Computed values

IrSeBr (space group P2_1/m, #11) was studied in mBJ, where its calculated excess of the least direct gap over the band gap in mBJ equals 0.07 eV.